Calculated properties

According to LAK on r2SCAN geometries, a Ga atom (neighbours O at 1.85, 1.89, 1.91 and 2.03 Å; H at 1.69 Å; nearest metal In at 2.95 Å; 1.69 Å from the defect) at an O vacancy holding one H (charge -1; as H on metal; the missing O was bonded to 3 In and 1 Ga; nearest metals Ga at 2.0 Å, In at 2.2 Å, In at 2.3 Å, In at 2.7 Å and In at 3.0 Å) in amorphous InGaZnO4 of low density (5.53 g/cm³) (remark: such values missed their lab check; a learned potential made the glass; metals trap two of the electrons, and in HSE06 such forms are almost never as stable as charge +1) has a ⁷¹Ga NMR quadrupolar coupling parameter C_Q of 13.7 MHz and a quadrupolar asymmetry parameter ηQ of 0.49.